First-principles data

RPBE predicts that TiHfCN (R3m, #160) (+1% axial strain in the [11$\bar{2}$0] direction) has an electronic DOS in a window of about ±0.2 eV centered on the Fermi energy of 0.311 states/eV per atom and a Fermi velocity averaged over the Fermi surface of 6.374 10⁵ m/s.
HSE06@PBE predicts that LaLuAl2O6 (I-42m) (at 6 GPa) has a computed band-gap energy of 5.6 eV.
GGA-PBE gives Ge3TiO8 (C2/m) an average electron effective mass of 1.17 m_e.
In experiments on GeSb2Te4 (phase not stated), the formation enthalpy is -0.136 eV/atom. rev-vdW-DF2 gives GeSb$_2$Te$_4$ (R3m, #160) a ΔH$_f$ of -0.1 eV per atom.
GW (G₀W₀@PBE) gives AlIn$_3$O$_6$ (R3, #146) ((0001) biaxial strain, ε = +1.6%) a computed smallest valence-to-conduction band gap at the same k-point of 2.743 eV.
GGA-PBE gives MgW (Cmmm, #65) ((001) biaxial strain, ε = -1.5%) an electronic DOS in a window of about ±0.2 eV centered on the Fermi energy of 0.547 states/eV per atom, a Fermi velocity averaged over the Fermi surface of 5.359 10⁵ m/s, a strain-induced change in total energy of 9.686 meV/atom and an average in-plane stress (σ$_{xx}$ + σ$_{yy}$)/2 (tensile > 0) of -6.237 GPa.
r2SCAN+SOC gives Pt$_7$Li (Fm$\bar{3}$m, #225) (with the lattice vectors of Pt$_7$Cu) an electronic DOS in a window of about ±0.2 eV centered on the Fermi energy of 1.104 states/eV per atom.
Experiment gives ZrS2 (hexagonal, P-3m1) a density of 3.82 g/cm³ (theoretical density). GGA-PBE gives ZrS$_2$ (P4$_2$/nmc, #137) a mass per unit volume of 4.130 g/cm^3, a mean nearest-neighbour (NN) spacing of 2.555 angstrom, a lattice parameter a of 4.417 angstrom, a c of 6.404 angstrom and a mean S-site bond distance (CN = 2) of 2.555 angstrom.